Computed values

At the DFT (PBEsol) level, Al5BN3Sb3 (Cm) (at 3 GPa) shows a computed Eg of 0.0 eV. According to GFN1-xTB (tight binding), GeSi5N8 (Pm) (+2.25% shear strain between [010] and [001]) has a computed direct band gap of 4.107 eV. According to DFT (PBE), Te2MoO9 (Cmmm) (remark: doubtful: the gap is so narrow that the bands may be inverted) has a hole conductivity effective mass (directional harmonic mean) of 1.607 m_e. According to DFT (PBEsol), Zr2GeSiO8 (P3) (-1.5% uniaxial strain along [11-20]) has a lattice parameter along the a axis of 5.859 Å, a unit-cell parameter c of 9.713 Å, a density ρ of 2.388 g/cc, an average nearest-neighbor distance ⟨dNN⟩ of 1.728 Å, a minimum first-shell distance around Ge of 1.740 Å and a d_max from Ge to its first coordination shell of 1.742 Å. According to DFT (PBEsol), MnCoPtNi (Pmmm) (+3% biaxial strain in the (001) plane) (remark: doubtful) has a D(E) averaged from about 0.2 eV below to about 0.2 eV above EF of 1.223 states/eV per atom, a spin polarization near the Fermi level of -11.41 %, a strain energy of 11.30 meV per atom and an average in-plane normal stress (+ tensile, − compressive) of 5.458 GPa. According to DFT (PBEsol), ScAgSe2 (P212121) (on the lattice of LuAgSe2) has an average electron effective mass of 1.04 m_e. At the DFT (LDA) level, Al2SbAs (Pmn21) shows an average electron effective mass of 0.34 m_e. At the rev-vdW-DF2 level, SnGeO2 (P4/nmm) (+1.6% biaxial strain in the (001) plane) (remark: doubtful) shows a hole conductivity effective mass (directional harmonic mean) of 0.949 m_e. According to PET-MAD-S 1.6+D3(BJ) (machine-learned potential), SiMoN2F4 (Amm2) has a lowest q = 0 optical phonon frequency ν_opt (minus sign if imaginary) of 56.33 cm^-1. According to DFT (PBEsol), AlGaO3 (R3c) (+2% biaxial strain in the (11-20) plane, other dimensions held) (remark: without LO-TO splitting) has a top zone-centre optical mode of 666 cm^-1. According to DFT (r2SCAN), In5NAs4 (R3m) (+6.75% shear strain between [0001] and [1-100]) has a computed Eg of 0.0 eV. According to DFT (LDA), Au4C3 (R-3m) (at 7.5 GPa) has a computed Eg of 0.0 eV. At the DFT (PBE) level, LiBiTe2 (R3m) shows an average electron effective mass of 0.45 m_e. Experiment gives unstrained NbC (Fm-3m) a bulk modulus of 296 GPa. According to DFT (PBEsol), niobium(IV) carbide (Fm-3m) (on the lattice of HfC) has a bulk modulus B of 215 GPa. At the MACE-MPA-0 (machine-learned potential) level, bütschliite K2CaC2O6 (-1% biaxial strain in the (10-10) plane) shows a strain energy of 0.772 meV per atom and an average in-plane normal stress (+ tensile, − compressive) of -0.855 GPa. At the rev-vdW-DF2 level, a 2D sheet of molybdenum(IV) telluride (+1% biaxial strain in its plane) shows an average electron effective mass of 0.53 m_e. At the DFT (r2SCAN) level, BeZnS2 (R3m) (+3% biaxial strain in the (0001) plane) shows an average electron effective mass of 0.42 m_e. According to DFT (LDA), a 2D sheet of PtSSe has an electron affinity (EA) of 4.6 eV. According to PBE+D3(BJ), W2Se3Te (P-3m1) has a density ρ of 9.695 g/cc, an average nearest-neighbor distance ⟨dNN⟩ of 2.571 Å, a lattice parameter along the a axis of 3.333 Å and a unit-cell parameter c of 26.07 Å. At the DFT (PBE) level, NiRh2 (Immm) (remark: doubtful: it includes the strain energy of another functional's geometry) shows an E_f of 0.0 eV atom⁻¹. According to PET-OMat-S (machine-learned potential), cubic Laves phase SrPd2 (remark: without LO-TO splitting) has a top zone-centre optical mode of 198 cm^-1. In the lab, Si (Fd-3m) shows a bulk modulus of 98.8 GPa (isothermal). According to DFT (LDA), diamond cubic elemental silicon (Fd-3m) has a bulk modulus B of 96 GPa. At the DFT (r2SCAN) level, AlPt2 (I4/mmm) shows a lowest q = 0 optical phonon frequency ν_opt (minus sign if imaginary) of 67.35 cm^-1. According to DFT (PBEsol), Sc2InGaN4 (P21/m) (-2.4% biaxial strain in the (001) plane) has a lattice parameter along the a axis of 5.319 Å, a unit-cell parameter b of 3.077 Å, a unit-cell parameter c of 10.58 Å, a density ρ of 6.412 g/cc, an average nearest-neighbor distance ⟨dNN⟩ of 2.167 Å and a minimum first-shell distance around In of 2.247 Å. According to hybrid DFT (HSE06), PbCdTe2 (C2/m) (-1.5% biaxial strain in the (001) plane) has a computed direct band gap of 0.885 eV. At the DFT (PBE) level, α-LiSiNO (-2.4% uniaxial strain along [010]) shows a mean atomic volume of 10 Å^3/atom. At the MS2 level, MgCd2S2Se (P3m1) shows a computed Eg of 1.9 eV. According to DFT (PBE), Mn2PCl (Cm) (+2.4% biaxial strain in the (001) plane) has a magnetic moment per atom of 0.0 μ_B/atom. According to DFT (LDA), rubidium hydroxide (P21/m) (+1.5% biaxial strain in the (010) plane) has a hole conductivity effective mass (directional harmonic mean) of 1.661 m_e, a strain energy of 0.883 meV per atom and an average in-plane normal stress (+ tensile, − compressive) of 0.787 GPa. At the PET-OMat-S+D3(BJ) (machine-learned potential) level, Al8Se5S3 (Pm) (+0.8% biaxial strain in the (001) plane) shows a strain energy of 1.079 meV per atom and an average in-plane normal stress (+ tensile, − compressive) of 0.906 GPa. According to DFT (PBEsol), CaCdS2O8 (Amm2) (-1.2% uniaxial strain along [100]) has a strain energy of 1.026 meV per atom and an applied uniaxial stress (σ > 0 for tension) of -1.910 GPa. According to PBE+D3(BJ), ZrTiS2Se2 (P3m1) (-4.5% biaxial strain in the (0001) plane, other dimensions held) has a strain energy of 44.12 meV per atom and an average in-plane normal stress (+ tensile, − compressive) of -7.610 GPa.